Crystal & Space group & Case & Functional & Remark & Result \\
\hline
Sr2Zn2GeSn & P-6m2 & - & MS-PBEl & - & density of states within about 0.2 eV of the Fermi level 0.286 states/eV per atom \\
Y$_8$Ti & No. 139 & (101) slab, film thickness 8.8 Å & LDA & - & work function 3.02 eV \\
Sr$_2$Rh$_3$Sn & No. 166 & Ca replacing Sr, substitution level 1/8 & PBEsol & - & density of states within about 0.4 eV of the Fermi level 0.662 states/eV per atom \\
TiVO$_4$ & No. 29 & Cr replacing vanadium, Cr doping level: 25% & HSE06 & doubtful: the cells may differ in a second way, such as a distortion that only some of them made, so their differences needn't come from the stated change & lattice constant a 5.089 Å; lattice constant b 5.404 Å; lattice constant c 9.103 Å; mean distance from the doped site to its 6 nearest neighbours 1.970 Å; change in volume per atom 0.395 % \\